Simulation summary

r²SCAN+D4 gives triclinic Cl2N2S3 (space group #1) a net magnetic moment of 0.0 μB per atom.